rev-vdW-DF2 gives CH3 adsorbed on Rh(211) precovered with 2.8 CH2CHCH2 per nm² (1.07 nm² cell) a shortest bond from adsorbate C to surface Rh of 2.11 Å, a shortest bond from adsorbate H to surface Rh of 1.95 Å and a longest C-H bond length within the adsorbate of 1.15 Å.